Calculated properties

rhombohedral AlLaO3, gallium dopant on an aluminum site (GaAl) by r2SCAN => shortest Ga–O bond length, q = 0 1.95 Å, off-centre displacement of the Ga atom at charge 0 0.00 Å